Q: What does LAK give for the Co-Pd-Ni compound Co₃Pd₃Ni₂ (space group Pmm2)?
A: The net moment is 1.06 μB/atom.

Task: estimate the PET-OMAD-S (machine-learned potential) result for the magnesium zinc oxide MgZn₂O₃ (space group Imm2) (+5.4% shear strain between [001] and [100]).
Answer: energy relative to the unstrained cell 6.687 meV/atom and shear stress 3.379 GPa

Task: estimate the HSE06@PBE result for the indium gallium aluminum nitride In₂GaAlN₄ (space group P3m1) (+1.5% biaxial strain in the (11-20) plane).
Answer: calculated smallest direct gap 1.326 eV

Task: estimate the PBEsol result for Zn₃S₂Se (space group I4̄m2) (-1.5% biaxial strain in the (001) plane).
Answer: mean electron mass 0.14 m_e

Task: estimate the PBE result for the vanadium nickel aluminum oxide VNi₂AlO₆ (space group R3) (remark: doubtful).
Answer: mean electron mass 1.63 m_e

Q: What does MACE-MPA-0 (machine-learned potential) give for praseodymium mononitride (space group Fm3̄m)?
A: The bulk modulus is 144 GPa.

Q: What does PBEsol give for Ti₃SiO₈ (space group C2/m)?
A: The mean distance from the Ti site to its 6 nearest neighbours is 1.954 Å.

Q: What does PBEsol give for the titanium tantalum germanide TiTaGe₂ (space group Pmm2) (+2.4% biaxial strain in the (001) plane)?
A: The density of states within about 0.2 eV of the Fermi level is 0.474 states/eV per atom, the mean Fermi velocity is 5.945 10⁵ m/s, the energy relative to the unstrained cell is 12.74 meV/atom and the mean in-plane stress, positive in tension is 5.519 GPa.

Task: estimate the PBE+U result for the lead hafnium titanium oxide Pb₂HfTiO₆ (space group Amm2).
Answer: volume 13.8 Å³/atom

Task: estimate the PET-MAD-S 1.6+D3(BJ) (machine-learned potential) result for the scandium indium nitride ScInN₂ (space group I4₁/amd).
Answer: energy relative to the Cm order 1.834 meV/atom

Task: estimate the PBEsol result for Zn₄S₂SeTe (space group Pmm2).
Answer: bulk modulus 67 GPa

Task: estimate the PBEsol result for the rubidium calcium indium phosphide RbCaInP₂ (space group P4̄m2) (+1.2% biaxial strain in the (001) plane).
Answer: strain normal to the (001) plane -0.659 %

Task: estimate the PBEsol result for the tin germanide SnGe (space group Imm2) (+1.2% uniaxial strain along [010]).
Answer: density of states within about 0.2 eV of the Fermi level 0.097 states/eV per atom, energy relative to the unstrained cell 0.883 meV/atom and uniaxial stress, positive in tension 0.869 GPa

Task: estimate the RPBE result for the Co-Cu compound Co₅Cu (space group P3̄m1) (+1.6% biaxial strain in the (0001) plane).
Answer: calculated band gap 0.00 eV

Q: What does LDA give for ZnIn₂P₂Br₂ (space group R3m)?
A: The volume is 26.4 Å³/atom.

Q: What does PBE+D3(BJ) give for Sn₃S₄Se₂ (space group Cm) (-1.5% biaxial strain in the (001) plane)?
A: The volume is 23.2 Å³/atom.

Q: What does PBE give for the zirconium selenide ZrSe (space group P6₃/mmc)?
A: The lowest optical phonon at the zone centre (negative if imaginary) is 158.8 cm⁻¹.

Q: What does LDA (VWN) give for the Ni-Cu-Sn compound Ni₂CuSn (space group Ama2)?
A: The density of states within about 0.2 eV of the Fermi level is 0.580 states/eV per atom.

Q: What does PBE give for orthorhombic perovskite BTO (+1.2% biaxial strain in the (100) plane)?
A: The energy relative to the unstrained cell is 1.153 meV/atom and the mean in-plane stress, positive in tension is 1.220 GPa.

Q: What does r²SCAN give for the Co-Pt-Ag-Al compound CoPtAgAl (space group F4̄3m) (remark: doubtful)?
A: The net moment is 0.42 μB/atom.

Q: What does PBE give for L10 PdFe (space group P4/mmm) (spins alternating (100) planes)?
A: The net moment is 0.00 μB/atom.
Measurements on PdFe (disordered fcc, Fm-3m) find a saturation moment per atom of 1.5 μB (298 K, atomically disordered).

Q: What does PBEsol give for W3Re (space group Immm)?
A: The volume is 15.4 Å³/atom.

Q: What does PBE give for GeSi3O8 (space group Imm2)?
A: The volume is 8.5 Å³/atom.

Task: estimate the r²SCAN result for tantala (space group Pmm2) (+1% uniaxial strain along [001]).
Answer: longest distance from Ta to its first shell of neighbours 2.362 Å and mean transverse strain -0.361 %